* beta-Ga₂O₃ (space group C2/m, #12), gallium-site potassium (K_Ga), octahedrally coordinated Ga site, q = -2: PBEsol on-site force constant of K along the softest direction 7.2 eV/Å², middle eigenvalue of the on-site force-constant matrix of K 11.6 eV/Å², K self-force constant along the stiffest principal axis 12.6 eV/Å²
* hydroxylated monoclinic HfO₂(001) (bridging OH density 7.6 nm⁻²), band of the O-H stretch of OH bonded to two Hf (the lower in wavenumber of 2 such; one mode per cell) at the reacting site after the step O-H* + O-MoO2Cl* → (O)2MoO2* + HCl (earlier: MoO2Cl2 binds at O-H and loses Cl as HCl), in-plane cell area of 1.1 nm²: r2SCAN+rVV10 (remark: not checked against measurements; the product may have lower forms) infrared intensity per cell for polarization perpendicular to the surface 8.3 km/mol
* amorphous indium gallium zinc oxide with an atomic ratio of In:Ga:Zn = 3:1:2, In atom (bonded to 5 O; 3.85 Å from the defect) at an O vacancy (charge +2; the missing O was bonded to 4 In; nearest metals In at 2.3 Å, In at 2.4 Å, In at 2.5 Å, In at 2.6 Å and Ga at 3.5 Å): HSE06 on r2SCAN geometries (remark: such values missed their lab check, which had only other elements; a learned potential made the glass) QCC C_Q for In-115 -224 MHz
* amorphous InGaZnO4 of low density (5.24 g/cm³), hydroxyl's O at interstitial H (charge +1): r2SCAN with half a core hole (remark: such values missed their lab check; a learned potential made the glass; some sites aren't minima in HSE06; some sites include a lasting rearrangement of the glass) lowest O K-edge XAS centroid among 36 sites (528–548 eV window, 1 eV broadening, aligned to the experimental peak of ZnO) 539.51 eV, centre of gravity of the oxygen K-edge X-ray absorption from 528 to 548 eV, with 1 eV broadening and the energy scale set by the measured ZnO peak, largest of 36 site values 540.71 eV, O K-edge centroid scatter (1σ, 36 sites) 0.27 eV, O K-edge XAS centroid (528–548 eV, 1 eV broadening, calibrated to the measured ZnO peak), averaged over the 5 sites bonded to 1 Ga and 1 Zn 540.20 eV, centre of gravity of the oxygen K-edge absorption spectrum over 528–548 eV, with 1 eV broadening and calibration to the measured peak of ZnO, averaged across the 4 sites with 2 In as bonded neighbours 539.91 eV, O K-edge XAS centroid (528–548 eV, 1 eV broadening, calibrated to the measured ZnO peak), averaged over the 6 sites bonded to 2 In and 1 Zn 539.73 eV
* rhombohedral AlLaO₃ (space group R3̄c, #167), aluminum-site antimony (Sb_Al), M_tot = 1 μ_B at q = +1, M_tot = 0 μ_B at q = 0: r2SCAN + one-dimensional multiphonon theory with HSE06 coupling (remark: one charge is never the lowest (negative U); other routes probably dominate; such values missed their lab check badly, and real capture can be far faster) direct multiphonon-emission cross section for conduction-band electron capture at 300 K, q = +1 2.8e-18 cm²
* amorphous GaZnO_x (Ga/Zn = 5/1), Ga atom (bonded to 4 O; 3.28 Å from the defect) at interstitial H (charge -1; as H on metal; nearest metals Zn at 1.7 Å, Ga at 1.7 Å, Zn at 2.8 Å, Ga at 3.1 Å and Ga at 3.1 Å): HSE06 on r2SCAN geometries (remark: such values missed their lab check; a learned potential made the glass; usually not the lowest form at this charge) ⁷¹Ga quadrupolar coupling constant C_Q 7.5 MHz
* W (space group Im-3m), adsorbed atomic F on the (110) surface, unreconstructed, with the step along [1-11], on the vicinal (5 4 -1) surface with terraces 11.6 Å wide, one F per 8.2 Å of step: RPBE on rescaled PBEsol geometries (remark: the same calculation in r2SCAN+rVV10 missed its lab check) step binding energy (most stable step site vs. most stable terrace site, positive if the step is favored) 0.78 eV, change in step formation energy per unit length when F moves from a terrace site to a step site -94 meV/Å, log10 enrichment factor of the preferred step site over the preferred terrace site from dilute-limit Boltzmann statistics at 25 °C 13.2, log10 enrichment factor of the preferred step site over the preferred terrace site from dilute-limit Boltzmann statistics at 200 °C 8.3, log10 enrichment factor of the preferred step site over the preferred terrace site from dilute-limit Boltzmann statistics at 400 °C 5.9
* BaO₃Ti (space group P4mm, #99), (001)-oriented surface, tetragonal perovskite structure, 16.5 Å slab, relaxed in the 1×1 cell, cut between atomic planes 1.97 Å apart, with O outermost on one side and Ba on the other: r²SCAN (remark: in r2SCAN the structure is unstable, or nearly so, even before it's strained; may depend on the slab's thickness) work function Φ (on the side cut with O outermost) 6.31 eV, work function Φ (on the side cut with Ba outermost) 1.48 eV
* am-SiO₂ with a surface OH concentration of 4.1 per nm², surface O atom (bonded to Si, and to Sn of the adsorbate; 0.1 Å above the adsorbate-free surface's top heavy atom; one of 2 alike) beside the adsorbed product of the step O-H* + O-SnCl3* → (O)2SnCl2* + HCl (earlier: SnCl4 binds at O-H and loses Cl as HCl), coverage 0.69 × 10¹⁴ cm⁻²: PBEsol ΔSCF on r2SCAN+rVV10 geometries (remark: its lab check passed, but had no case like this; one small patch, and a learned potential made the glass; the surface is metastable, as it has a lower form; the product may have lower forms) binding energy E_b of the oxygen 1s level with respect to the vacuum level of the surface without adsorbates (calibrated to one measured line) 537.64 eV, XPS chemical shift of O 1s from the substrate component -0.52 eV
* amorphous HfO2 between Ti3AlC(001) electrodes, O atom (bonded to 1 Ti at 2.01 Å and 2 Hf at 2.02 to 2.16 Å; 2.8 Å from the defect's centre; 2.2 Å into the amorphous HfO2 from the electrode's outer plane) at C on O's site (0.4 Å outside the electrode's outer plane) in a stack: r2SCAN ΔSCF (remark: atoms' shifts narrowly missed their lab check; one small model of the interface; includes a wider rearrangement of the stack; atoms move off their sites; the stack's own moments are left out; the oxide's binding energies are probably too high) O 1s BE (vs. E_F, calibrated to one measured line) 530.83 eV
* one F atom on freestanding graphene bearing a divacancy whose 4 pore-rim carbon atoms have been exchanged for N: RPBE-D3(0) on r2SCAN+rVV10 geometries (remark: r2SCAN+rVV10 missed the one such barrier measured; the atom probably desorbs more easily than it passes; partly strain, at r2SCAN+rVV10's lattice constant) ΔE‡ for passage through the sheet (from the landing site) 2.25 eV
* amorphous InZnO_x (In/Zn = 2/1), hydroxyl's O at interstitial H (charge +1): r2SCAN with a full core hole (remark: such values missed their lab check; a learned potential made the glass; some sites aren't minima in HSE06; some sites include a lasting rearrangement of the glass) onset energy E_onset of the O K absorption edge at 0.25 Mb (average of the 10 sites with a first coordination shell of 3 In, 1 eV broadening, calibrated against the measured ZnO peak) 533.36 eV, mean E_onset at the O K edge (3 sites bonded to 1 In + 1 Zn, threshold 0.25 Mb, broadening 1 eV, calibrated to expt. ZnO peak) 532.89 eV, mean E_onset at the O K edge (4 sites bonded to 1 In + 2 Zn, threshold 0.25 Mb, broadening 1 eV, calibrated to expt. ZnO peak) 533.42 eV, E_centroid (O K-edge XAS, 528–548 eV, 1 eV broadening, calibrated to expt. ZnO peak, avg. of 32 sites) 539.27 eV, lowest O K-edge XAS centroid among 32 sites (528–548 eV window, 1 eV broadening, aligned to the experimental peak of ZnO) 538.80 eV, centre of gravity of the oxygen K-edge X-ray absorption from 528 to 548 eV, with 1 eV broadening and the energy scale set by the measured ZnO peak, largest of 32 site values 539.70 eV